First-principles data

When In3Ga2AlSb6 in P3m1 is calculated with PBEsol, the formation energy per atom is -0.1 eV/atom.